| Crystal | Symmetry | Theory | Mean atomic volume [Å³ per atom] |
|---|---|---|---|
| GeVO₄ | I4₁md, #109 | r2SCAN+U | 10 |
| RbLaCl4 | Pnma | r2SCAN+rVV10 | 27 |